DFT results

Q: What does r2SCAN give for an O atom (bonded to 1 In and 2 Ga; 2.99 Å from the defect) at an O vacancy (charge 0; the missing O was bonded to 1 In and 2 Ga; nearest metals Ga at 1.7 Å, In at 1.9 Å, Ga at 2.4 Å, In at 3.3 Å and Ga at 3.4 Å) in amorphous InGaZnO4 (cooled at 3 K/ps) (remark: not checked against measurements; a learned potential made the glass; with the core hole its sign may differ)?
A: The O 1s binding energy shift in the initial-state approximation, relative to the O mean in the pristine film is 0.44 eV and the initial-state ΔBE(O 1s) vs. the same atom without the defect is 0.42 eV.

Task: estimate the r2SCAN+rVV10 result for the reaction Si-O + HF → Si-F + H-O of one molecule with one Si-O bond in MgSiO3 with an amorphous structure (at one 1.64 Å bond picked for a low transition state, with the attacked Si bonded to 4 O, and the leaving O to 1 Si and 2 Mg at angles of 125° and 141° to the bond, in the product) (remark: a learned potential made the glass; other bonds change too; the molecule splits at another bond first).
Answer: distance of the departing oxygen atom from the attacked silicon atom 3.84 angstrom, Si–F_mol distance at the attacked Si 1.67 angstrom, separation between the incoming molecule's F and the transferred H 3.50 angstrom and separation between the departing oxygen and the hydrogen being transferred 0.97 angstrom

Q: What does PBEsol give for interstitial copper diffusion in monoclinic zirconium(IV) oxide [P2_1/c, #14] (path: the lowest for long-range travel, charge +2) (remark: a rival form or path lies close; not checked against measurements)?
A: The activation volume for migration (positive when the barrier increases with pressure) is 4.2 Å³.

Q: What does PBE0-D3(BJ)//ωB97X-D3(BJ) give for the gas-phase dissociative ionization e⁻ + AlMe(Me-amd) → AlMe + Me-amd⁺ (rearranged) + 2 e⁻ (Me-amd: N,N'-dimethylacetamidinato) (remark: not checked against measurements)?
A: The thermochemical reaction threshold ΔE(0 K) is 11.63 eV.

Task: estimate the ωB97M-V/C-PCM//B3LYP-D4 result for HF attack on a Si(OH)3-OSi(OH)F2 cluster representing SiO2 with Si–O bond rupture in aqueous medium (3 additional explicit H₂O, etchant at 1 mol L⁻¹, associative reaction path) (remark: this method missed its lab check).
Answer: free energy of the pre-reaction complex with respect to the isolated reactants at 25 °C 12.8 kJ mol⁻¹, ΔG‡(TS1) relative to separated reactants (Si–F formation + 2 H transfers, 25 °C) 45.8 kJ mol⁻¹, relative Gibbs energy of the intermediate adduct (25 °C, separated reactants taken as zero) 30.3 kJ mol⁻¹, G(TS2) − G(separated reactants) for Si–O bond breaking with H transfer at 25 °C 33.3 kJ mol⁻¹ and G_rel of the product complex (25 °C, reference: infinitely separated reactants) 2.6 kJ mol⁻¹

Q: What does harmonic transition-state theory on r2SCAN+rVV10//rev-vdW-DF2 give for *CH3C(CH2)C(CH3)CHO + *O → *CH3C(CH)C(CH3)CHO + *OH on Ru(10-15) (remark: the same calculation in rev-vdW-DF2 missed its lab check on barriers)?
A: The 200 °C forward rate constant per site at unit coverages, log10(k/s⁻¹) is -6.7, the 300 °C forward rate constant per site at unit coverages, log10(k/s⁻¹) is -3.2, the 400 °C forward rate constant per site at unit coverages, log10(k/s⁻¹) is -0.7 and the common logarithm of the rate constant of the back reaction in s⁻¹ per site, at 300 °C and unit coverages is 1.8.

Task: estimate the LDA result for the anatase polymorph of TiO2 ((001)-oriented film under -2% biaxial strain, space group I41/amd, axes of the ideal anatase cell with a ≤ b, single domain, 0 K, constant strain) (remark: the same calculation in r2SCAN+rVV10 missed its lab check).
Answer: avg. static dielectric constant κ 34.2, out-of-plane static dielectric constant 26.9, ε_a(0) 37.9, total (electronic + ionic) dielectric constant along b 37.9 and c-axis static dielectric constant 26.9

Task: estimate the r2SCAN+rVV10 result for the reaction O-SiMe3* + O3 → O-SiMe2(OOOMe)* (oxidant's insertion; following O-H* + SiMe3(NMe2) → O-SiMe3* + HNMe2; the grafted Si is bonded to one O of the surface) on α-cristobalite SiO2(101) with 4.9 single silanols per nm² (1.63 nm² cell).
Answer: zero-point vibrational contribution to the activation energy out of the adsorbed precursor state 0.00 eV, ΔE_ZPE of the TS with respect to the separated reactants 0.03 eV, zero-point correction to E_ads before reaction 0.03 eV and ZPE contribution to the overall reaction energy, from the separated reactants to the product 0.18 eV

Task: estimate the r2SCAN+rVV10 result for single Nb atom on freestanding 1T-PtSe2 monolayer with one Se vacancy in the top Se layer (remark: this method missed its lab check; a lower state that displaces an atom of the sheet isn't counted).
Answer: maximum binding energy over all sites, relative to the free atom (positive = bound) 6.42 eV and E_f at the lowest-energy site (μ_Nb = bulk Nb) 0.35 eV

Q: What does r2SCAN on r2SCAN+rVV10 geometries give for a free-standing (100) film of 6 cation layers cut from polar orthorhombic (Pca21) HfO2 (polar axis c, with 3 H2O taken up on each face per 25 Å² cell) (remark: not checked against measurements)?
A: The E_form from bulk monoclinic P21/c and free molecular H2O at 0 K is -80.1 meV per cation and the E(parent bulk) − E(monoclinic P21/c bulk) is 61.7 meV per cation.

Task: estimate the r2SCAN-D4/SMD//B3LYP-D4 result for the aqueous cleavage of the Si-N bond of Si(OSi(OH)3)(OH)2-NHSiH3 (a cluster model of nitride with silica on it) by F⁻ (3 additional explicit H₂O, etchant at 1 mol L⁻¹, associative reaction path) (remark: this method missed its lab check).
Answer: free energy of the pre-reaction complex with respect to the isolated reactants at 25 °C -11.4 kJ mol⁻¹, relative Gibbs energy of TS1 (Si-F formation, 25 °C, separated reactants taken as zero) 20.4 kJ mol⁻¹, ΔG of the first intermediate (adduct) vs. separated reactants at 25 °C 9.3 kJ mol⁻¹, Gibbs free energy change from the isolated reactants to the second transition state (involving 2 H transfers) at 25 °C 33.9 kJ mol⁻¹, G(INT2, adduct) − G(separated reactants) at 25 °C 14.3 kJ mol⁻¹ and G_rel of the 3rd TS (Si-N bond-breaking step, T = 25 °C, zero at isolated reactants) 21.0 kJ mol⁻¹

Task: estimate the RPBE result for Bi impurity at the Sigma 11 (113) symmetric tilt boundary about [1-10] in fcc Cu (one impurity atom per 0.85 nm²) (remark: the same calculation in r2SCAN missed its lab check).
Answer: solute segregation energy to the lowest-energy site from a substitutional site in bulk Cu (negative if bound) -0.49 eV